DFT results

HSE06+D3 run on C3H7NO2 (P-1, No. 2) (remark: doubtful: two programs disagree under rVV10) finished: electron effective mass m* = 1.69 mₑ
SevenNet-0 (machine-learned potential) run on SrCaZn4Al4N8 (P1) finished: G_VRH = 58.32 GPa, Young's modulus E in the Hill approximation = 150.3 GPa, Voigt-Reuss-Hill Poisson ratio ν_VRH = 0.289, polycrystalline longitudinal elastic wave velocity vl = 6.506 km s⁻¹, transverse sound velocity vt of the polycrystalline aggregate = 3.545 km s⁻¹, Debye characteristic temperature from elastic data = 512.6 K